First-principles data

## monoclinic Mo8P5 (No. 6), neutral phosphorus vacancy defect (site 3 of 5), 26-atom supercell
DFT (r2SCAN) results
density of states within about 0.4 eV of the Fermi level: 0.612 states/eV per atom

## rhombohedral Y8CN3 (No. 166), hafnium-on-yttrium substitution (next to 3 N), 1 out of 32
HSE12s results
density of states within about 0.4 eV of the Fermi level: 0.551 states/eV per atom